Relaxed structures from a DFT study of Si3Ge (P-4m2) with Zn on 2.08% of the Si sites (7.5×10²⁰ cm⁻³); ordered alloy, periodic array of neutral dopants, site beside 2 Si and 2 Ge, at the undoped r2SCAN lattice

They can include metastable forms, forms that only their symmetry keeps from distorting, and reference structures, such as a clean host or a free molecule. Many lattices were held, and may come from another functional.

A doped cell (16 Ge, 47 Si and 1 Zn atoms), relaxed in r2SCAN on the undoped crystal's lattice:
64
Lattice="0 0 -10.9852 7.7711 7.7711 5.4926 7.7711 -7.7711 -5.4926" pbc="T T T"
Si 7.743 -5.828 -15.045
Si 5.834 -3.89 -12.387
Si 9.714 -3.858 -12.418
Ge 3.889 -3.882 -10.985
Ge 7.788 -3.879 -10.996
Ge 11.64 -3.879 -10.996
Si 7.78 -5.828 -9.596
Si 3.881 -1.937 -9.584
Si 7.767 -1.941 -9.577
Si 11.661 -1.941 -9.577
Si 3.913 1.943 -9.553
Si 7.787 1.943 -9.581
Si 11.641 1.943 -9.581
Si 5.836 -5.828 -8.242
Si 9.714 -1.951 -8.236
Si 5.821 -1.936 -8.239
Zn 1.943 1.943 -8.239
Si 5.85 1.943 -8.25
Si 9.714 1.943 -8.237
Si 13.577 1.943 -8.25
Si 5.826 -3.881 -6.901
Si 9.714 -3.895 -6.881
Si 1.943 -0.028 -6.925
Si 5.823 0.005 -6.894
Si 9.714 -0.003 -6.893
Si 13.605 0.005 -6.894
Si 5.823 3.881 -6.894
Si 9.714 3.888 -6.893
Ge 7.764 -7.755 -5.481
Ge 3.886 -3.885 -5.493
Ge 7.764 -3.902 -5.481
Ge 0.017 -0.007 -5.504
Ge 3.869 -0.007 -5.504
Ge 7.768 -0.003 -5.493
Ge 11.66 -0.003 -5.493
Ge 7.768 3.889 -5.493
Si 3.89 -1.945 -4.084
Si 7.776 -1.948 -4.091
Si 11.652 -1.948 -4.091
Si 3.876 1.943 -4.104
Si 7.768 1.943 -4.093
Si 11.659 1.943 -4.093
Si 7.776 5.834 -4.091
Si 1.943 -1.935 -2.743
Si 5.835 -1.95 -2.746
Si 9.714 -1.921 -2.736
Si 1.943 1.943 -2.746
Si 5.82 1.943 -2.749
Si 9.714 1.943 -2.748
Si 5.835 5.835 -2.746
Si 9.714 5.806 -2.736
Si 1.943 0.009 -1.389
Si 5.83 -0.004 -1.408
Si 9.714 0.015 -1.404
Si 13.597 -0.004 -1.408
Si 5.83 3.89 -1.408
Si 9.714 3.87 -1.404
Ge 3.892 0.017 0.011
Ge 7.771 0 0
Ge 11.657 0 0
Ge 3.892 3.869 0.011
Ge 7.771 3.886 0
Si 7.767 5.826 1.408
Si 5.821 5.821 2.746

A doped cell (16 Ge, 47 Si and 1 Zn atoms), relaxed in r2SCAN on the undoped crystal's lattice:
64
Lattice="0 0 -10.9852 7.7711 7.7711 5.4926 7.7711 -7.7711 -5.4926" pbc="T T T"
Zn 7.771 -5.828 -15.019
Si 5.814 -3.903 -12.383
Si 9.729 -3.903 -12.383
Ge 7.771 -7.763 -10.994
Ge 3.878 -3.875 -10.972
Ge 7.771 -3.894 -10.994
Ge 11.664 -3.875 -10.972
Si 7.771 -5.828 -9.583
Si 7.771 -1.95 -9.586
Si 3.874 -1.929 -9.581
Si 11.668 -1.929 -9.581
Si 3.897 1.943 -9.569
Si 7.771 1.943 -9.584
Si 11.645 1.943 -9.569
Si 5.821 -1.938 -8.25
Si 9.721 -1.938 -8.25
Si 5.828 -5.828 -8.241
Si 1.937 -1.927 -8.234
Si 13.605 -1.927 -8.234
Si 1.976 1.943 -8.234
Si 5.841 1.943 -8.24
Si 9.701 1.943 -8.24
Si 13.566 1.943 -8.234
Si 5.835 -3.88 -6.903
Si 9.707 -3.88 -6.903
Si 1.957 0.017 -6.89
Si 5.828 -0.003 -6.895
Si 9.714 -0.003 -6.895
Si 13.585 0.017 -6.89
Si 5.828 3.889 -6.895
Si 9.714 3.889 -6.895
Ge 7.771 -7.756 -5.511
Ge 3.893 -3.894 -5.496
Ge 7.771 -3.901 -5.511
Ge 3.893 -0.01 -5.48
Ge 7.771 -0.002 -5.49
Ge 11.649 -0.01 -5.48
Ge 7.771 3.888 -5.49
Si 3.897 -1.957 -4.089
Si 7.771 -1.966 -4.098
Si 11.645 -1.957 -4.089
Si 3.888 1.943 -4.092
Si 7.771 1.943 -4.085
Si 11.655 1.943 -4.092
Si 7.771 5.852 -4.098
Si 1.95 -1.947 -2.758
Si 13.592 -1.947 -2.758
Si 5.834 -1.959 -2.741
Si 9.708 -1.959 -2.741
Si 1.943 1.943 -2.748
Si 5.827 1.943 -2.741
Si 9.715 1.943 -2.741
Si 1.936 -0.006 -1.41
Si 5.826 -0.007 -1.403
Si 9.716 -0.007 -1.403
Si 13.606 -0.006 -1.41
Si 5.826 3.892 -1.403
Si 9.716 3.892 -1.403
Ge 3.879 0.008 -0.003
Ge 7.771 -0.003 -0.002
Ge 11.664 0.008 -0.003
Ge 3.879 3.877 -0.003
Ge 7.771 3.888 -0.002
Si 7.771 5.836 1.399
